First-principles data

LDA predicts that tetragonal Sc2Ba2P2N in I4/mmm has a DOS within ~0.2 eV of E_F of 0.500 states/eV per atom.

PET-OMAD-S+D3(BJ) (machine-learned potential) gives tetragonal Al2LiNaTe4 in I-4 a second-order elastic constant C11 of 45.66 GPa, a second-order elastic constant C12 of 25.74 GPa, a second-order elastic constant C13 of 27.81 GPa, a second-order elastic constant C33 of 24.12 GPa and a second-order elastic constant C44 of 7.42 GPa.

PBEsol predicts that Ta2WVP4 in P-6m2 has an E_form of -0.86 eV per atom.

r2SCAN predicts that tetragonal Ru3Sc2Ta in P4/mmm (on the lattice of TaTi2Ru3) has a mean distance to the closest neighbouring atom of 2.652 Å and an average distance from the Sc site to its 14 nearest neighbors of 2.866 Å.

PBEsol predicts that rhombohedral GaBiF6 in R-3 (+1% biaxial strain in the (11-20) plane) has a volume per atom of 15.6 Å3/atom.

HSE06+D3 gives monoclinic C2F4 in P2_1/c (at 1 GPa) a volume per atom of 11.8 Å3/atom.

r2SCAN gives orthorhombic Al3GaN3Sb in Amm2 a volume per atom of 14.1 Å3/atom.

OFR2 gives trigonal MoRbTeO6 in P312 (-1% uniaxial strain along [0001]) a DOS within ~0.2 eV of E_F of 0.194 states/eV per atom.